Relaxed structures from a DFT study of SiH3SiHSiH3 adsorbed on Si-terminated CoSi2(111) precovered with 1.3 iPr-amd per nm²

They can include metastable forms and reference structures, such as a clean host or a free molecule. Learned potentials proposed many of the starting structures, and made any amorphous part.

A slab (C16Co48H41N4Si99), relaxed in rev-vdW-DF2 with the first 72 atoms held:
208
Lattice="13.1029 0 0 -6.5515 11.3475 0 0 0 30" pbc="T T F"
Si 4.368 0 6
Si 10.919 0 6
Si 1.092 1.891 6
Si 7.643 1.891 6
Si -2.184 3.783 6
Si 4.368 3.783 6
Si 1.092 5.674 6
Si 7.643 5.674 6
Si -2.184 7.565 6
Si 4.368 7.565 6
Si -5.46 9.456 6
Si 1.092 9.456 6
Co 2.184 0 6.772
Co 8.735 0 6.772
Co -1.092 1.891 6.772
Co 5.46 1.891 6.772
Co 2.184 3.783 6.772
Co 8.735 3.783 6.772
Co -1.092 5.674 6.772
Co 5.459 5.674 6.772
Co -4.368 7.565 6.772
Co 2.184 7.565 6.772
Co -1.092 9.456 6.772
Co 5.459 9.456 6.772
Si 0 0 7.544
Si 6.551 0 7.544
Si 3.276 1.891 7.544
Si 9.827 1.891 7.544
Si 0 3.783 7.544
Si 6.551 3.783 7.544
Si -3.276 5.674 7.544
Si 3.276 5.674 7.544
Si 0 7.565 7.544
Si 6.551 7.565 7.544
Si -3.276 9.456 7.544
Si 3.276 9.456 7.544
Si 2.184 0 9.088
Si 8.735 0 9.088
Si -1.092 1.891 9.088
Si 5.46 1.891 9.088
Si 2.184 3.783 9.088
Si 8.735 3.783 9.088
Si -1.092 5.674 9.088
Si 5.459 5.674 9.088
Si -4.368 7.565 9.088
Si 2.184 7.565 9.088
Si -1.092 9.456 9.088
Si 5.459 9.456 9.088
Co 0 0 9.861
Co 6.551 0 9.861
Co 3.276 1.891 9.861
Co 9.827 1.891 9.861
Co 0 3.783 9.861
Co 6.551 3.783 9.861
Co -3.276 5.674 9.861
Co 3.276 5.674 9.861
Co 0 7.565 9.861
Co 6.551 7.565 9.861
Co -3.276 9.456 9.861
Co 3.276 9.456 9.861
Si 4.368 0 10.633
Si 10.919 0 10.633
Si 1.092 1.891 10.633
Si 7.643 1.891 10.633
Si -2.184 3.783 10.633
Si 4.368 3.783 10.633
Si 1.092 5.674 10.633
Si 7.643 5.674 10.633
Si -2.184 7.565 10.633
Si 4.368 7.565 10.633
Si -5.46 9.456 10.633
Si 1.092 9.456 10.633
Si 6.552 0.007 12.181
Si 3.285 1.892 12.183
Si 9.827 1.883 12.192
Si 0.005 3.794 12.178
Si 6.551 3.77 12.178
Si -3.271 5.679 12.177
Si 3.288 5.679 12.19
Si 0.004 7.574 12.174
Si 6.546 7.572 12.183
Si -3.281 9.468 12.191
Si 3.287 9.456 12.183
Si 6.54 11.342 12.178
Co 1.089 1.888 12.906
Co -2.174 3.795 12.937
Co 4.381 3.772 12.948
Co 1.092 5.693 12.938
Co 7.638 5.669 12.908
Co -2.174 7.571 12.935
Co 1.1 9.464 12.919
Co 4.374 0.014 12.953
Co 7.631 1.885 12.969
Co 4.379 7.573 12.963
Co 7.623 9.461 12.952
Co 4.371 11.329 12.976
Si 2.176 0.002 13.705
Si 8.737 0.001 13.731
Si 12.009 1.888 13.686
Si 2.184 3.789 13.673
Si 8.737 3.778 13.678
Si -1.086 5.685 13.737
Si 5.466 5.665 13.72
Si -4.367 7.569 13.674
Si 2.195 7.577 13.721
Si -1.085 9.468 13.708
Si 5.46 1.893 13.785
Si 5.459 9.453 13.797
Si 1.082 1.897 15.189
Si -2.165 3.803 15.236
Si 1.084 5.724 15.245
Si 7.65 5.662 15.188
Si -2.145 7.578 15.24
Si 1.093 9.45 15.191
Si 4.37 0.007 15.256
Si 7.617 1.892 15.291
Si 4.387 3.77 15.261
Si 4.375 7.559 15.269
Si 7.615 9.469 15.27
Si 4.385 11.319 15.304
Co 2.16 0.01 16.015
Co 8.729 0.003 16.05
Co -1.075 1.899 15.976
Co 2.17 3.819 15.958
Co 8.751 3.796 15.961
Co 5.484 5.644 16.042
Co -4.332 7.572 15.96
Co 2.205 7.593 16.045
Co -1.077 9.481 16.023
Co -1.079 5.706 16.136
Co 5.426 1.892 16.175
Co 5.475 9.419 16.194
Si 3.168 1.932 16.576
Si 9.847 1.906 16.638
Si 0.023 3.771 16.599
Si 9.781 5.681 16.614
Si 6.646 7.481 16.594
Si -3.28 9.467 16.625
Si 3.282 5.664 16.658
Si 0.041 7.636 16.706
Si 0.022 0.019 16.801
Si 6.58 3.787 16.778
Si 3.199 9.494 16.764
Si 0.049 11.284 16.754
N 5.93 1.127 18.046
N 4.567 9.451 18.075
H 4.593 7.384 18.16
H 4.061 0.257 18.259
Si -1.327 5.605 18.439
N 6.973 3.168 18.555
N 6.007 11.23 18.637
H 1.178 2.14 18.669
C 6.855 1.891 18.805
H -1.876 4.271 18.89
H 7.738 5.048 18.876
C 4.594 8.18 18.922
C 4.917 10.548 18.893
C 4.809 0.653 18.967
H 4.051 2.708 19.06
H 6.774 8.298 19.118
H -2.688 8.505 19.072
H -4.493 11.054 19.245
H -0.429 2.609 19.286
H 2.441 8.176 19.269
H -0.829 10.063 19.418
C 0.476 2.027 19.509
C 7.535 4.167 19.512
H 9.581 3.397 19.564
H 1.747 5.175 19.594
Si -2.751 7.121 19.625
H 7.553 0.088 19.692
H 8.7 1.437 19.736
C 4.218 1.842 19.72
H 8.897 6.775 19.705
C 5.884 8.066 19.724
C 0.138 0.573 19.772
C 7.648 1.165 19.847
C 3.372 7.928 19.799
H 3.03 10.516 19.876
C -1.403 10.854 19.924
H 5.502 4.806 20.009
Si 0.432 5.757 20.015
H 3.334 6.849 20.013
H 5.985 7.034 20.078
C 4.044 10.873 20.072
C -5.178 11.077 20.105
H 10.572 0.613 20.23
H 3.254 1.564 20.159
C 8.831 3.823 20.241
H -2.349 10.402 20.253
H 0.949 2.454 20.407
H -5.45 10.043 20.35
H 4.874 2.154 20.545
C 6.437 4.527 20.516
H 0.657 7.166 20.468
H 12.568 0.536 20.64
H 9.245 4.76 20.638
H 5.879 8.718 20.612
H 3.4 8.45 20.765
H -0.872 11.182 20.827
H 7.332 1.41 20.874
H 1.89 0.164 20.975
H 4.396 10.405 21.006
H 8.672 3.156 21.098
H 6.781 5.371 21.133
H -2.279 7.195 21.057
H 6.233 3.685 21.194
H -0.015 4.995 21.232

A slab (C16Co48H41N4Si99), relaxed in rev-vdW-DF2 with the first 72 atoms held:
208
Lattice="13.1029 0 0 -6.5515 11.3475 0 0 0 30" pbc="T T F"
Si 4.368 0 6
Si 10.919 0 6
Si 1.092 1.891 6
Si 7.643 1.891 6
Si -2.184 3.783 6
Si 4.368 3.783 6
Si 1.092 5.674 6
Si 7.643 5.674 6
Si -2.184 7.565 6
Si 4.368 7.565 6
Si -5.46 9.456 6
Si 1.092 9.456 6
Co 2.184 0 6.772
Co 8.735 0 6.772
Co -1.092 1.891 6.772
Co 5.46 1.891 6.772
Co 2.184 3.783 6.772
Co 8.735 3.783 6.772
Co -1.092 5.674 6.772
Co 5.459 5.674 6.772
Co -4.368 7.565 6.772
Co 2.184 7.565 6.772
Co -1.092 9.456 6.772
Co 5.459 9.456 6.772
Si 0 0 7.544
Si 6.551 0 7.544
Si 3.276 1.891 7.544
Si 9.827 1.891 7.544
Si 0 3.783 7.544
Si 6.551 3.783 7.544
Si -3.276 5.674 7.544
Si 3.276 5.674 7.544
Si 0 7.565 7.544
Si 6.551 7.565 7.544
Si -3.276 9.456 7.544
Si 3.276 9.456 7.544
Si 2.184 0 9.088
Si 8.735 0 9.088
Si -1.092 1.891 9.088
Si 5.46 1.891 9.088
Si 2.184 3.783 9.088
Si 8.735 3.783 9.088
Si -1.092 5.674 9.088
Si 5.459 5.674 9.088
Si -4.368 7.565 9.088
Si 2.184 7.565 9.088
Si -1.092 9.456 9.088
Si 5.459 9.456 9.088
Co 0 0 9.861
Co 6.551 0 9.861
Co 3.276 1.891 9.861
Co 9.827 1.891 9.861
Co 0 3.783 9.861
Co 6.551 3.783 9.861
Co -3.276 5.674 9.861
Co 3.276 5.674 9.861
Co 0 7.565 9.861
Co 6.551 7.565 9.861
Co -3.276 9.456 9.861
Co 3.276 9.456 9.861
Si 4.368 0 10.633
Si 10.919 0 10.633
Si 1.092 1.891 10.633
Si 7.643 1.891 10.633
Si -2.184 3.783 10.633
Si 4.368 3.783 10.633
Si 1.092 5.674 10.633
Si 7.643 5.674 10.633
Si -2.184 7.565 10.633
Si 4.368 7.565 10.633
Si -5.46 9.456 10.633
Si 1.092 9.456 10.633
Si 0.011 0.013 12.172
Si 6.567 0.017 12.194
Si 3.279 1.894 12.175
Si 9.825 1.897 12.177
Si -0.013 3.795 12.191
Si 6.556 3.782 12.177
Si 3.269 5.676 12.178
Si 9.828 5.665 12.17
Si 0.01 7.561 12.181
Si 6.558 7.551 12.19
Si 3.277 9.447 12.175
Si -3.272 9.466 12.178
Co 4.371 0.011 12.942
Co 1.105 1.904 12.938
Co 4.364 3.781 12.923
Co -2.181 7.558 12.909
Co 1.102 9.445 12.946
Co -5.456 9.477 12.931
Co 4.375 11.345 12.898
Co 7.662 1.923 12.979
Co 10.889 3.782 12.972
Co 7.666 5.64 12.983
Co 1.095 5.685 12.962
Co 4.355 7.564 12.964
Si 2.189 0.015 13.737
Si -1.08 1.895 13.679
Si 5.464 1.897 13.719
Si 2.187 3.798 13.727
Si -1.101 5.675 13.705
Si 5.457 5.67 13.671
Si -4.368 7.571 13.653
Si -1.089 9.458 13.682
Si 5.466 9.452 13.691
Si 2.195 11.342 13.688
Si 8.744 3.781 13.841
Si 2.182 7.56 13.781
Si 4.356 0.023 15.248
Si 1.122 1.913 15.246
Si 4.365 3.777 15.212
Si -2.195 7.564 15.198
Si -5.462 9.505 15.234
Si 4.405 11.339 15.157
Si 7.673 1.901 15.289
Si 10.895 3.789 15.29
Si 7.709 5.633 15.317
Si 1.081 5.69 15.275
Si 4.343 7.559 15.274
Si 1.104 9.441 15.251
Co 5.492 5.654 15.937
Co -4.368 7.606 15.919
Co -1.058 1.897 15.97
Co 5.479 1.885 16.044
Co 2.201 3.81 16.05
Co -1.141 5.662 16.01
Co -1.097 9.467 15.975
Co 5.453 9.456 16.008
Co 2.212 11.316 15.99
Co 2.186 0.041 16.134
Co 2.154 7.557 16.172
Co 8.78 3.75 16.425
Si 9.926 1.773 16.561
Si -0.112 7.546 16.615
Si 6.57 7.569 16.581
Si -3.256 9.445 16.602
Si 0.018 11.328 16.631
Si 13.05 0.004 16.661
Si 3.315 1.96 16.709
Si 0.007 3.8 16.671
Si 6.479 3.789 16.658
Si 3.304 5.671 16.728
Si 3.331 9.512 16.732
Si -3.307 5.782 16.82
N 2.739 8.304 18.04
H 8.284 1.647 18.307
H 0.796 8.994 18.381
N 8.794 3.635 18.469
N 3.78 6.252 18.481
H -3.186 7.804 18.515
Si -4.485 11.29 18.457
H 4.523 4.346 18.637
N 9.534 5.814 18.629
C 3.717 7.532 18.744
H -5.089 9.992 18.945
C 1.657 8.752 19.028
C 8.543 2.325 19.138
H 2.339 10.8 19.138
H 10.273 0.968 19.163
C 9.15 4.665 19.227
H 0.38 2.721 19.304
C 4.341 5.174 19.348
H 6.432 5.774 19.344
C -3.296 7.082 19.346
H -1.287 10.85 19.319
H 1.018 6.697 19.415
H 6.424 2.628 19.471
H -1.208 6.558 19.511
H 7.743 7.693 19.553
H 5.64 7.959 19.583
H 4.534 9.335 19.551
C 4.594 8.256 19.725
Si 3.991 0.096 19.841
Si 0.714 1.355 19.82
C 9.835 1.762 19.786
H 2.309 4.513 19.787
C 1.974 10.017 19.813
H 10.618 2.525 19.88
C 7.298 2.256 20.026
C 1.281 7.613 19.964
H 12.532 0.655 20.147
C 5.66 5.446 20.055
C -1.961 7.112 20.085
H 4.277 1.517 20.222
C 8.643 7.611 20.179
H -1.636 8.161 20.163
H 7.097 1.199 20.251
C 3.252 4.708 20.317
H 1.034 10.373 20.264
H 5.985 4.497 20.497
H -4.21 8.621 20.533
H 0.423 7.921 20.571
H 2.695 9.864 20.628
C 9.145 4.6 20.737
H 2.098 7.381 20.661
H 9.642 1.335 20.782
H 3.576 3.768 20.786
H 4.317 8.045 20.772
H 5.572 6.174 20.871
H 7.38 2.787 20.982
H 1.417 1.557 21.136
H 9.34 3.593 21.105
H 8.168 4.913 21.129
H 3.072 5.446 21.114
H -1.999 6.709 21.108
H 8.416 6.999 21.06
H -2.871 10.723 21.126
H 9.905 5.262 21.156

A slab (C16Co48H41N4Si99), relaxed in rev-vdW-DF2 with the first 72 atoms held:
208
Lattice="13.1029 0 0 -6.5515 11.3475 0 0 0 30" pbc="T T F"
Si 4.368 0 6
Si 10.919 0 6
Si 1.092 1.891 6
Si 7.643 1.891 6
Si -2.184 3.783 6
Si 4.368 3.783 6
Si 1.092 5.674 6
Si 7.643 5.674 6
Si -2.184 7.565 6
Si 4.368 7.565 6
Si -5.46 9.456 6
Si 1.092 9.456 6
Co 2.184 0 6.772
Co 8.735 0 6.772
Co -1.092 1.891 6.772
Co 5.46 1.891 6.772
Co 2.184 3.783 6.772
Co 8.735 3.783 6.772
Co -1.092 5.674 6.772
Co 5.459 5.674 6.772
Co -4.368 7.565 6.772
Co 2.184 7.565 6.772
Co -1.092 9.456 6.772
Co 5.459 9.456 6.772
Si 0 0 7.544
Si 6.551 0 7.544
Si 3.276 1.891 7.544
Si 9.827 1.891 7.544
Si 0 3.783 7.544
Si 6.551 3.783 7.544
Si -3.276 5.674 7.544
Si 3.276 5.674 7.544
Si 0 7.565 7.544
Si 6.551 7.565 7.544
Si -3.276 9.456 7.544
Si 3.276 9.456 7.544
Si 2.184 0 9.088
Si 8.735 0 9.088
Si -1.092 1.891 9.088
Si 5.46 1.891 9.088
Si 2.184 3.783 9.088
Si 8.735 3.783 9.088
Si -1.092 5.674 9.088
Si 5.459 5.674 9.088
Si -4.368 7.565 9.088
Si 2.184 7.565 9.088
Si -1.092 9.456 9.088
Si 5.459 9.456 9.088
Co 0 0 9.861
Co 6.551 0 9.861
Co 3.276 1.891 9.861
Co 9.827 1.891 9.861
Co 0 3.783 9.861
Co 6.551 3.783 9.861
Co -3.276 5.674 9.861
Co 3.276 5.674 9.861
Co 0 7.565 9.861
Co 6.551 7.565 9.861
Co -3.276 9.456 9.861
Co 3.276 9.456 9.861
Si 4.368 0 10.633
Si 10.919 0 10.633
Si 1.092 1.891 10.633
Si 7.643 1.891 10.633
Si -2.184 3.783 10.633
Si 4.368 3.783 10.633
Si 1.092 5.674 10.633
Si 7.643 5.674 10.633
Si -2.184 7.565 10.633
Si 4.368 7.565 10.633
Si -5.46 9.456 10.633
Si 1.092 9.456 10.633
Si 3.274 1.89 12.177
Si 9.849 1.886 12.19
Si 0.006 3.792 12.182
Si 6.553 3.784 12.167
Si -3.266 5.68 12.182
Si 3.266 5.699 12.188
Si 0.003 7.576 12.178
Si 6.543 7.566 12.186
Si -3.292 9.441 12.187
Si 3.289 9.453 12.185
Si 0.006 11.339 12.169
Si 6.55 11.342 12.181
Co 1.096 1.889 12.93
Co 7.655 1.888 12.94
Co -2.171 3.796 12.949
Co 4.36 3.801 12.922
Co 1.079 5.694 12.949
Co 7.645 5.672 12.918
Co 1.106 9.458 12.939
Co -2.193 11.326 12.92
Co -2.17 7.569 12.952
Co 4.376 7.569 12.973
Co 7.62 9.453 12.956
Co 4.381 11.331 12.982
Si 5.459 1.885 13.591
Si 8.741 0.001 13.711
Si -1.087 1.892 13.698
Si 2.175 3.798 13.695
Si 8.741 3.78 13.684
Si 5.469 5.665 13.723
Si -4.367 7.564 13.689
Si 2.19 7.575 13.736
Si -1.083 9.47 13.721
Si -4.38 11.34 13.709
Si -1.089 5.686 13.762
Si 5.46 9.447 13.799
Si 1.107 1.898 15.231
Si 4.33 3.809 15.229
Si 7.651 5.653 15.204
Si 1.08 9.476 15.233
Si -2.214 11.343 15.236
Si 7.632 1.887 15.266
Si -2.17 3.81 15.254
Si 1.071 5.718 15.264
Si 4.382 7.537 15.283
Si -2.134 7.599 15.263
Si 7.618 9.464 15.278
Si 4.402 11.318 15.304
Co 5.388 1.905 15.818
Co 2.157 0.003 16.027
Co -1.073 1.903 15.985
Co 2.154 3.819 15.997
Co 8.736 3.786 15.979
Co -4.326 7.577 15.974
Co -1.061 9.529 16.041
Co 2.196 11.345 16.018
Co 5.501 5.598 16.051
Co 2.203 7.581 16.054
Co -1.096 5.712 16.174
Co 5.476 9.411 16.185
Si 3.253 1.918 16.629
Si 9.842 1.903 16.633
Si 0.005 3.78 16.624
Si 9.765 5.673 16.636
Si 6.637 7.467 16.598
Si 3.293 5.656 16.681
Si 0.032 7.649 16.721
Si -3.273 9.475 16.65
Si 3.2 9.479 16.745
Si 0.024 0.009 16.797
Si 6.555 0.163 16.768
Si 6.557 3.61 16.794
N 4.535 9.485 18.055
H 4.657 7.417 18.236
Si -1.372 5.61 18.494
N 6.436 0.69 18.556
N 6.711 3.084 18.596
H -1.304 10.388 18.62
N 5.987 11.244 18.619
H 6.689 5.13 18.692
H 0.969 2.32 18.763
C 4.84 10.639 18.824
H -2.066 4.345 18.978
C 4.628 8.252 18.958
H 0.926 9.55 19.03
H 6.801 8.46 19.134
H 2.085 0.051 19.153
C 6.731 1.864 19.166
H -0.697 2.602 19.342
H 2.486 8.081 19.262
H -2.306 8.634 19.294
H 4.496 4.427 19.364
C -0.703 10.925 19.382
C 6.665 4.322 19.451
H 1.736 5.063 19.534
H 2.849 10.83 19.543
C 0.254 2.104 19.572
H 8.96 7.155 19.569
Si -2.658 7.236 19.68
C 0.079 0.611 19.764
C 3.413 8.014 19.845
C 5.922 8.245 19.762
C 3.858 11.129 19.848
H 10.45 0.88 19.904
H 8.801 4.363 19.908
C 0.307 9.896 19.872
Si 0.445 5.642 20.028
C -5.127 11.28 20.025
H 4.243 0.872 20.067
C 5.293 4.415 20.125
H 3.47 6.985 20.233
H 6.063 7.25 20.205
H -5.233 10.208 20.233
H -0.23 9.024 20.269
C 4.847 0.033 20.444
C 7.843 4.621 20.383
H 0.659 2.532 20.502
H 0.731 7.02 20.532
H 12.537 0.444 20.64
C 7.237 1.771 20.589
H 8.26 2.17 20.595
H 7.854 5.705 20.563
H 5.895 8.971 20.591
H 5.222 5.341 20.716
H 3.356 8.689 20.711
H 0.97 10.26 20.672
H -2.384 10.542 20.654
H 5.1 3.573 20.806
H 1.898 0.414 20.894
H 7.287 0.739 20.927
H 4.047 10.725 20.857
H -2.329 7.104 21.146
H 0.026 4.85 21.232
H 6.647 2.348 21.31
H 5.305 0.327 21.398
H 7.778 4.135 21.363

A slab (C16Co48H41N4Si99), relaxed in rev-vdW-DF2 with the first 72 atoms held:
208
Lattice="13.1029 0 0 -6.5515 11.3475 0 0 0 30" pbc="T T F"
Si 4.368 0 6
Si 10.919 0 6
Si 1.092 1.891 6
Si 7.643 1.891 6
Si -2.184 3.783 6
Si 4.368 3.783 6
Si 1.092 5.674 6
Si 7.643 5.674 6
Si -2.184 7.565 6
Si 4.368 7.565 6
Si -5.46 9.456 6
Si 1.092 9.456 6
Co 2.184 0 6.772
Co 8.735 0 6.772
Co -1.092 1.891 6.772
Co 5.46 1.891 6.772
Co 2.184 3.783 6.772
Co 8.735 3.783 6.772
Co -1.092 5.674 6.772
Co 5.459 5.674 6.772
Co -4.368 7.565 6.772
Co 2.184 7.565 6.772
Co -1.092 9.456 6.772
Co 5.459 9.456 6.772
Si 0 0 7.544
Si 6.551 0 7.544
Si 3.276 1.891 7.544
Si 9.827 1.891 7.544
Si 0 3.783 7.544
Si 6.551 3.783 7.544
Si -3.276 5.674 7.544
Si 3.276 5.674 7.544
Si 0 7.565 7.544
Si 6.551 7.565 7.544
Si -3.276 9.456 7.544
Si 3.276 9.456 7.544
Si 2.184 0 9.088
Si 8.735 0 9.088
Si -1.092 1.891 9.088
Si 5.46 1.891 9.088
Si 2.184 3.783 9.088
Si 8.735 3.783 9.088
Si -1.092 5.674 9.088
Si 5.459 5.674 9.088
Si -4.368 7.565 9.088
Si 2.184 7.565 9.088
Si -1.092 9.456 9.088
Si 5.459 9.456 9.088
Co 0 0 9.861
Co 6.551 0 9.861
Co 3.276 1.891 9.861
Co 9.827 1.891 9.861
Co 0 3.783 9.861
Co 6.551 3.783 9.861
Co -3.276 5.674 9.861
Co 3.276 5.674 9.861
Co 0 7.565 9.861
Co 6.551 7.565 9.861
Co -3.276 9.456 9.861
Co 3.276 9.456 9.861
Si 4.368 0 10.633
Si 10.919 0 10.633
Si 1.092 1.891 10.633
Si 7.643 1.891 10.633
Si -2.184 3.783 10.633
Si 4.368 3.783 10.633
Si 1.092 5.674 10.633
Si 7.643 5.674 10.633
Si -2.184 7.565 10.633
Si 4.368 7.565 10.633
Si -5.46 9.456 10.633
Si 1.092 9.456 10.633
Si 0.005 0.007 12.171
Si 6.538 0.003 12.182
Si 3.254 1.894 12.19
Si 9.82 1.888 12.182
Si 0 3.794 12.169
Si 6.551 3.775 12.178
Si -3.258 5.65 12.186
Si 3.297 5.68 12.183
Si -0.001 7.569 12.169
Si 6.568 7.568 12.18
Si -3.279 9.466 12.187
Si 3.295 9.484 12.182
Co 7.628 1.884 12.944
Co 1.103 5.683 12.922
Co 7.655 5.663 12.924
Co -2.189 7.563 12.928
Co 4.387 7.59 12.93
Co -5.464 9.466 12.945
Co 1.097 9.463 12.914
Co 4.361 0.009 12.955
Co 10.946 0.026 12.98
Co 1.06 1.906 12.968
Co -2.168 3.758 12.964
Co 4.373 3.768 12.958
Si 2.177 0.017 13.719
Si 2.187 3.796 13.702
Si 8.735 3.771 13.708
Si -1.082 5.68 13.689
Si 5.467 5.679 13.672
Si -4.363 7.563 13.706
Si 2.197 7.578 13.681
Si -1.088 9.447 13.688
Si 2.188 11.346 13.695
Si -1.098 1.902 13.798
Si 5.454 1.884 13.765
Si 5.467 9.467 13.751
Si 7.605 1.877 15.244
Si 1.103 5.721 15.219
Si 7.663 5.674 15.226
Si -2.18 7.559 15.25
Si 4.392 7.593 15.236
Si -5.451 9.447 15.242
Si 1.08 9.424 15.213
Si 10.958 0.027 15.279
Si 1.033 1.938 15.266
Si -2.173 3.772 15.275
Si 4.386 3.758 15.267
Si -2.191 11.344 15.259
Co 5.48 5.685 15.947
Co 2.191 0.037 16.029
Co 2.19 3.794 16.004
Co 8.726 3.775 16.014
Co -1.085 5.689 15.973
Co 2.195 7.577 15.98
Co 8.726 7.568 16.022
Co -1.096 9.429 15.982
Co 2.214 11.339 15.986
Co 5.473 9.467 16.144
Co 5.464 1.846 16.15
Co 11.977 1.902 16.369
Si 3.295 5.694 16.593
Si 3.225 9.443 16.642
Si -6.475 11.339 16.641
Si 0.075 11.256 16.599
Si 3.206 1.94 16.733
Si 9.715 1.894 16.681
Si 6.565 3.773 16.689
Si 0.07 3.921 16.697
Si 9.818 5.665 16.651
Si 6.559 7.534 16.675
Si -3.284 9.456 16.652
Si 0.074 7.544 16.903
H -0.833 2.788 17.636
N 4.558 1.98 18.038
H -1.986 11.267 18.227
Si 5.261 9.94 18.424
N 5.953 3.817 18.471
H -2.035 6.997 18.474
Si 11.692 1.013 18.565
H 7.366 5.296 18.607
N -0.063 7.569 18.662
C 4.872 3.151 18.789
C 4.594 0.75 18.953
H 6.767 0.949 19.11
H 1.82 5.91 19.052
H 3.989 9.395 19.062
H 10.42 1.489 19.24
H 2.438 0.788 19.328
C 6.714 4.774 19.332
C -1.35 7.22 19.313
H 5.25 6.386 19.412
H -0.332 1.491 19.505
H -0.813 5.12 19.542
H 3.068 7.128 19.451
C 1.022 7.854 19.545
H -2.042 9.254 19.476
C 5.9 0.672 19.732
H 8.209 3.225 19.684
C 2.06 6.76 19.702
H 7.966 8.594 19.698
H 2.966 3.078 19.751
H 3.768 4.658 19.809
C 3.376 0.575 19.861
C 3.931 3.577 19.875
C -1.219 5.944 20.149
C 5.945 5.855 20.078
C -1.973 8.361 20.11
Si 6.825 9.461 20.13
H -0.48 10.988 20.072
N 1.004 8.951 20.204
H -3.216 10.871 20.176
H 2.6 11.052 20.196
C 7.618 3.955 20.257
H 6.686 6.582 20.436
H -2.989 8.075 20.425
H -2.205 5.638 20.531
H 5.886 1.333 20.615
H 2.082 6.41 20.748
H -5.715 10.718 20.709
H 3.425 1.181 20.776
H 8.313 4.636 20.77
H 4.324 3.352 20.88
H 7.033 3.42 21.02
H 5.405 5.483 20.959
H -0.558 6.104 21.017
H -1.379 8.612 21
H 2.97 8.663 20.991
H 6.113 8.761 21.25
C 2.033 9.213 21.21
C 2.354 10.707 21.21
H 1.49 11.287 21.569
H 3.213 10.918 21.867
H 1.306 7.684 22.602
C 1.513 8.764 22.58
H 0.578 9.295 22.818
H 2.25 8.99 23.365
